First-principles data

compound & symmetry & system & method & result & experiment \\
\hline
cubic boron arsenide & No. 216 & +2.4% (111) biaxial strain & GGA-PBEsol & lowest zone-centre optic mode frequency (negative when imaginary) 655.5 cm^-1; lattice thermal conductivity at room temperature, averaged over x, y and z 1075 W/m·K; κ$_{ph}$(300 K) perpendicular to the c axis 1057 W/m·K; κ$_L$,c(300 K) 1110 W/m·K; average lattice thermal conductivity of the isotopically pure crystal at room temperature 1228 W/m·K & BAs (zincblende, F-43m): thermal conductivity = 1000 W/(m K) (single crystal, grown by chemical vapor transport); unstrained BAs (zincblende, F-43m): thermal conductivity = 1140 W/(m K), thermal conductivity = 1300 W/(m K) (single crystal, 298 K, nearly defect-free) \\
LiPt & No. 187 & - & GGA-PBEsol & lowest zone-centre optic mode frequency (negative when imaginary) 203.9 cm^-1; phonon-limited basal-plane resistivity at room temperature 3.240 micro-ohm cm; phonon resistivity ρ$_{ph}$ parallel to c at room temperature 11.57 micro-ohm cm; dimensionless electron–phonon coupling λ$_{el}$-ph 0.188; electronic MFP λ$_e$ (T = 300 K) 25.59 nm & - \\